Computed values

Within DFT (PBEsol), a neutral Se monovacancy (V_Se) in a sheet of Pd₂PtTe₃Se₃ (36-atom simulation cell, with respect to the elemental phases) is found to have an E_f of 1.29 eV.
Ga₄Zn₂Y₃ in C2/m was studied in hybrid DFT (HSE06), where its average DOS within approximately ±0.4 eV of the Fermi level equals 0.360 states/eV per atom.
The (101) face of AuIr₂Si₂ in I4/mmm (10.4-Å-thick slab) was studied in r2SCAN+SOC, where its average DOS within approximately ±0.2 eV of the Fermi level equals 0.260 states/eV per atom.
The (010) face of Sn₂Ag₂Ba₃ in C2/m (12.4-Å-thick slab) was studied in AM05, where its average DOS within approximately ±0.2 eV of the Fermi level equals 0.519 states/eV per atom.